Task: estimate the harmonic transition-state theory on r2SCAN+rVV10//rev-vdW-DF2 result for F–H bond scission in adsorbed HF on Mo(110) with a F precoverage of 7.1 × 10^14 cm⁻² (1.12 nm² cell) (remark: the same calculation in rev-vdW-DF2 missed its lab check on clean surfaces' barriers; any barrier to entering the layer is left out).
Answer: log10 of the reactive uptake coefficient at 300 °C, excluding site blocking by the layer -1.5

Task: estimate the harmonic transition-state theory on RPBE//rev-vdW-DF2 result for the reaction Ru(tmm)(CO)3* → Ru(tmm)(CO)2* + CO* on Ru(0001) precovered with 10.1 O per nm² (1.59 nm² cell, tmm: trimethylenemethane) (remark: may be too fast, as any rise to the separated fragments isn't counted).
Answer: log10 of the reactive uptake coefficient at 300 °C, excluding site blocking by the layer -19.6

Q: What does harmonic transition-state theory on rev-vdW-DF2 give for the splitting of adsorbed O2 into 2 oxygen adatoms on the (111) surface of iridium precovered with 1.9 ethylcyclopentadienyl ligands per square nanometer (1.61 nm² cell) (remark: this method missed its lab check on clean surfaces' barriers; any barrier to entering the layer is left out)?
A: The log10 of the reactive uptake coefficient at 300 °C, excluding site blocking by the layer is 0.0.